crystal  space group  method  remark  relative energy taking the Immm atomic ordering with 67% unlike-species pairs as zero [meV/atom]
monoclinic Fe7Co2Al3  Cm  HSE06 hybrid DFT  doubtful: it includes the strain energy of another functional's geometry  -22.86